DFT results

Q: What does rev-vdW-DF2 give for (CH3)3CNH2(ads) on Ru(0001) at a preadsorbed dmpd coverage of 1.3 nm⁻² (1.59 nm² cell, dmpd: 2,4-dimethylpentadienyl)?
A: The d_min(N–Ru), adsorbate N to surface Ru is 2.25 angstrom, the longest C-C bond length in the adsorbate is 1.54 angstrom and the C–N bond distance in the adsorbate is 1.50 angstrom.